| formula | symmetry | theory | average spacing between adjacent layers [Å] |
|---|---|---|---|
| ordered MoS₀.₅SeTe₀.₅ | No. 12 | HSE06+D3 | 6.699 |
| ZrPt4S5Se5 | Cm | r2SCAN+D3(BJ) | 5.629 |
| CdPSe₂S | No. 12 | HSE06+D3 | 6.828 |
| CuSe2Cl | P21/c | r2SCAN+D3(BJ) | 5.047 |